Calculated properties

PBEsol + Boltzmann transport with a constant relaxation time run on rhombohedral trinickel carbide, r2SCAN structure (remark: the same calculation in r2SCAN missed its lab check on Hall coefficients for a constant mean free path) finished: ordinary low-field Hall coefficient RH for B ∥ a at 295 K (negative for electrons) = -1.20 ×10⁻¹⁰ m³/C, ordinary Hall resistivity per unit field ρH/B at 295 K for weak B along c (negative for electron-like conduction) = 1.54 ×10⁻¹⁰ m³/C, 295 K ordinary Hall coeff. (low field, avg. over directions, − for electrons, + for holes) = -0.282 ×10⁻¹⁰ m³/C
PBEsol + Boltzmann transport with a constant mean free path run on YMgTl in P-62m, r2SCAN structure (remark: the same calculation in r2SCAN missed its lab check; the mean Hall coefficient's sign depends on the scattering that is assumed; so anisotropic that a polycrystal's value can lie far from the mean) finished: ordinary low-field Hall coefficient RH for B ∥ a at 295 K (negative for electrons) = -68.4 ×10⁻¹⁰ m³/C, ordinary Hall resistivity per unit field ρH/B at 295 K for weak B along c (negative for electron-like conduction) = 57.4 ×10⁻¹⁰ m³/C, 295 K ordinary Hall coeff. (low field, avg. over directions, − for electrons, + for holes) = -26.4 ×10⁻¹⁰ m³/C
LAK + Boltzmann transport with a constant mean free path run on OsO2 in P42/mnm, r2SCAN structure (remark: the same calculation in r2SCAN missed its lab check; a component's sign depends on the scattering that is assumed) finished: ordinary low-field Hall coefficient RH for B ∥ a at 295 K (negative for electrons) = 5.64 ×10⁻¹⁰ m³/C, ordinary Hall resistivity per unit field ρH/B at 295 K for weak B along c (negative for electron-like conduction) = 2.47 ×10⁻¹⁰ m³/C, 295 K ordinary Hall coeff. (low field, avg. over directions, − for electrons, + for holes) = 4.58 ×10⁻¹⁰ m³/C
r2SCAN + SOC + Boltzmann transport with a constant relaxation time run on LaPd₅ in P6/mmm, r2SCAN structure (remark: the same calculation in r2SCAN missed its lab check on Hall coefficients for a constant mean free path) finished: ordinary low-field Hall coefficient RH for B ∥ a at 295 K (negative for electrons) = 0.930 ×10⁻¹⁰ m³/C, ordinary Hall resistivity per unit field ρH/B at 295 K for weak B along c (negative for electron-like conduction) = 2.15 ×10⁻¹⁰ m³/C, 295 K ordinary Hall coeff. (low field, avg. over directions, − for electrons, + for holes) = 1.34 ×10⁻¹⁰ m³/C
HSE06 + Boltzmann transport with a constant relaxation time run on ZrTiTe₄ in P2/m, r2SCAN structure, axes b < c < a (remark: the same calculation in r2SCAN missed its lab check on Hall coefficients for a constant mean free path; without dispersion, so weakly bound layers or chains may lie too far apart; so anisotropic that a polycrystal's value can lie far from the mean) finished: 295 K ordinary Hall coeff. (low field, avg. over directions, − for electrons, + for holes) = 6.86 ×10⁻¹⁰ m³/C
LAK + Boltzmann transport with a constant mean free path run on nickel disilicide (NiSi₂) in Fm-3m, r2SCAN structure (remark: the same calculation in r2SCAN missed its lab check; the mean Hall coefficient's sign depends on the scattering that is assumed) finished: initial slope dρ_H/dB of the ordinary Hall resistivity at 295 K (negative if electron-like) = -0.719 ×10⁻¹⁰ m³/C
HSE06 + Boltzmann transport with a constant relaxation time run on BaMg2Pb2 in P4/nmm, r2SCAN structure (remark: the same calculation in r2SCAN missed its lab check on Hall coefficients for a constant mean free path; the mean Hall coefficient's sign depends on the scattering that is assumed; so anisotropic that a polycrystal's value can lie far from the mean; numerically unsure, as it hardly conducts in one direction) finished: ordinary low-field Hall coefficient RH for B ∥ a at 295 K (negative for electrons) = -6.19 ×10⁻¹⁰ m³/C, ordinary Hall resistivity per unit field ρH/B at 295 K for weak B along c (negative for electron-like conduction) = 0.633 ×10⁻¹⁰ m³/C, 295 K ordinary Hall coeff. (low field, avg. over directions, − for electrons, + for holes) = -3.92 ×10⁻¹⁰ m³/C
r2SCAN + Boltzmann transport with a constant relaxation time run on Ru₄Al₃B₂ in P4/mmm, r2SCAN structure (remark: this method missed its lab check on Hall coefficients for a constant mean free path; the mean Hall coefficient's sign depends on the scattering that is assumed; so anisotropic that a polycrystal's value can lie far from the mean) finished: ordinary low-field Hall coefficient RH for B ∥ a at 295 K (negative for electrons) = 2.30 ×10⁻¹⁰ m³/C, ordinary Hall resistivity per unit field ρH/B at 295 K for weak B along c (negative for electron-like conduction) = 0.394 ×10⁻¹⁰ m³/C, 295 K ordinary Hall coeff. (low field, avg. over directions, − for electrons, + for holes) = 1.66 ×10⁻¹⁰ m³/C
r2SCAN + Boltzmann transport with a constant mean free path run on rhombohedral B₁₃C₂, r2SCAN structure (remark: this method missed its lab check) finished: ordinary low-field Hall coefficient RH for B ∥ a at 295 K (negative for electrons) = 1.10 ×10⁻¹⁰ m³/C, ordinary Hall resistivity per unit field ρH/B at 295 K for weak B along c (negative for electron-like conduction) = 1.85 ×10⁻¹⁰ m³/C, 295 K ordinary Hall coeff. (low field, avg. over directions, − for electrons, + for holes) = 1.35 ×10⁻¹⁰ m³/C
r2SCAN + SOC + Boltzmann transport with a constant mean free path run on ZrCo₂Si₂ in I4/mmm, r2SCAN structure (remark: the same calculation in r2SCAN missed its lab check) finished: ordinary low-field Hall coefficient RH for B ∥ a at 295 K (negative for electrons) = 0.407 ×10⁻¹⁰ m³/C, ordinary Hall resistivity per unit field ρH/B at 295 K for weak B along c (negative for electron-like conduction) = -0.008 ×10⁻¹⁰ m³/C, 295 K ordinary Hall coeff. (low field, avg. over directions, − for electrons, + for holes) = 0.269 ×10⁻¹⁰ m³/C
r2SCAN + Boltzmann transport with a constant mean free path run on YReB₄ in Pbam, r2SCAN structure, axes c < a < b (remark: this method missed its lab check; the mean Hall coefficient's sign depends on the scattering that is assumed; the bands' parts of the mean Hall coefficient nearly cancel, so unequal scattering could change even its sign) finished: ordinary low-field Hall coefficient RH for B ∥ a at 295 K (negative for electrons) = -0.091 ×10⁻¹⁰ m³/C, low-field ordinary Hall constant at 295 K for a field applied along the b direction (positive if hole-like) = -2.57 ×10⁻¹⁰ m³/C, ordinary Hall resistivity per unit field ρH/B at 295 K for weak B along c (negative for electron-like conduction) = -3.54 ×10⁻¹⁰ m³/C, 295 K ordinary Hall coeff. (low field, avg. over directions, − for electrons, + for holes) = -2.07 ×10⁻¹⁰ m³/C
r2SCAN + Boltzmann transport with a constant relaxation time run on BaNi₂Ge₂ in I4/mmm, r2SCAN structure (remark: this method missed its lab check on Hall coefficients for a constant mean free path; so anisotropic that a polycrystal's value can lie far from the mean) finished: ordinary low-field Hall coefficient RH for B ∥ a at 295 K (negative for electrons) = 1.86 ×10⁻¹⁰ m³/C, ordinary Hall resistivity per unit field ρH/B at 295 K for weak B along c (negative for electron-like conduction) = 0.840 ×10⁻¹⁰ m³/C, 295 K ordinary Hall coeff. (low field, avg. over directions, − for electrons, + for holes) = 1.52 ×10⁻¹⁰ m³/C
PBEsol + Boltzmann transport with a constant relaxation time run on Zr3O in P6322, r2SCAN structure (remark: the same calculation in r2SCAN missed its lab check on Hall coefficients for a constant mean free path; a component's sign depends on the scattering that is assumed; so anisotropic that a polycrystal's value can lie far from the mean) finished: ordinary low-field Hall coefficient RH for B ∥ a at 295 K (negative for electrons) = 0.296 ×10⁻¹⁰ m³/C, ordinary Hall resistivity per unit field ρH/B at 295 K for weak B along c (negative for electron-like conduction) = 10.9 ×10⁻¹⁰ m³/C, 295 K ordinary Hall coeff. (low field, avg. over directions, − for electrons, + for holes) = 3.84 ×10⁻¹⁰ m³/C
r2SCAN + Boltzmann transport with a constant relaxation time run on LaAuIn in P-62m, r2SCAN structure (remark: this method missed its lab check on Hall coefficients for a constant mean free path; so anisotropic that a polycrystal's value can lie far from the mean) finished: ordinary low-field Hall coefficient RH for B ∥ a at 295 K (negative for electrons) = 5.05 ×10⁻¹⁰ m³/C, ordinary Hall resistivity per unit field ρH/B at 295 K for weak B along c (negative for electron-like conduction) = 25.8 ×10⁻¹⁰ m³/C, 295 K ordinary Hall coeff. (low field, avg. over directions, − for electrons, + for holes) = 12.0 ×10⁻¹⁰ m³/C
LAK + Boltzmann transport with a constant mean free path run on Rb₃Cu₈Se₆ in C2/m, r2SCAN structure, axes b < c < a (remark: the same calculation in r2SCAN missed its lab check; so anisotropic that a polycrystal's value can lie far from the mean) finished: 295 K ordinary Hall coeff. (low field, avg. over directions, − for electrons, + for holes) = 5.94 ×10⁻¹⁰ m³/C
HSE06 + Boltzmann transport with a constant mean free path run on Ca₃TlN in Pm-3m, r2SCAN structure (remark: the same calculation in r2SCAN missed its lab check; the mean Hall coefficient's sign depends on the scattering that is assumed) finished: initial slope dρ_H/dB of the ordinary Hall resistivity at 295 K (negative if electron-like) = -0.302 ×10⁻¹⁰ m³/C